Calculated properties

Compound, System, Theory, Ge-C bond distance (bond that forms during the reaction) [Å], Mayer bond order for the germanium–carbon bond established in the course of the reaction
intermediate of the gas-phase ligand exchange Mo(CH2CHCH2)Cp(CO)2 + GeH4 → MoHCp(CO)2 + GeH3CH2CHCH2, "singlet state, reacting bonds present: old Mo–C and new Mo–H only", ωB97X-D3(BJ), 3.03, 0.02